Simulation summary

perovskite LaLuO<sub>3</sub> | r²SCAN | Wulff shape elongation 1.04 | flatness of the Wulff polyhedron 1.04 | surface energy weighted by Wulff facet area fractions 1.225 J/m^2 | energy of formation for a particle 5 nanometres in size -3.639 eV per atom | Wulff crystal sphericity 0.93
Zn18IrW17N36 (P1) | r²SCAN | formation energy -0.3 eV per atom
Sr<sub>2</sub>TaN<sub>3</sub> (No. 15) | r²SCAN | ρ<sub>calc</sub> 6.20 g/cm^3 | formation energy ΔE<sub>cp</sub> relative to the most competing phases -156 meV atom⁻¹ | atomisation energy per atom 5.68 eV per atom
Zr<sub>2</sub>Ni<sub>4</sub>Zn<sub>3</sub> (No. 12) | r²SCAN | shear modulus 63 GPa | modulus of elasticity in tension 167 GPa